ScReN3 (Cmcm) by r2SCAN meta-GGA → net moment 0.00 μB/atom